Computed values

compound; symmetry; functional; ρλ figure of merit along the worst transport axis [×10⁻¹⁶ Ω m²]
Zr2BC; Cmcm; DFT-r2SCAN; 24.9
InZn2Y6; Immm; DFT-r2SCAN; 58.5
Y8As3PS4; R-3m; DFT-r2SCAN; 19.5
Al2AgSc; Pnma; DFT-r2SCAN; 124
AuNb3C; Cmcm; DFT-r2SCAN; 26.9
RhIn6Ge2; P-62m; DFT-r2SCAN; 20.4
AuCuSrGe2; I-4m2; DFT-r2SCAN; 16.3
CuNiHf4P2; Pm; DFT-r2SCAN; 41.1